Simulation summary

1. Al₄InP₅ [R3m]: GFN1-xTB (tight binding) lowest optical phonon at the zone centre (negative if imaginary) 42.90 cm⁻¹
2. Pb₂LiCsCl₆ [P4/mmm]: DFT (PBE) lowest optical phonon at the zone centre (negative if imaginary) -168.4 cm⁻¹